First-principles data

When the sodium lithium manganese oxide NaLi2MnO4 in Pmn21 is calculated with r2SCAN+U, the electron density-of-states effective mass is 3.5 m₀, the effective conduction band density of states (300 K) is 1.6e+20 per cm³, the energy separation to the next conduction band of the same spin is 0.00 eV, the absolute energy difference between the majority- and minority-spin conduction band edges is 0.79 eV, the valence-band hole effective mass is 7.3 m₀ and the DOS effective mass m*_DOS (holes) is 6.5 m₀.

We ran r2SCAN on LiCa2CuN2 in P42/mnm and found that its electron density-of-states effective mass is 2.5 m₀, its effective conduction band density of states (300 K) is 9.9e+19 per cm³, its energy separation between the two lowest conduction bands is 0.00 eV, its valence-band hole effective mass is 3.4 m₀, its DOS effective mass m*_DOS (holes) is 9.0 m₀ and its valence band effective density of states Nv at room temperature is 6.8e+20 per cm³.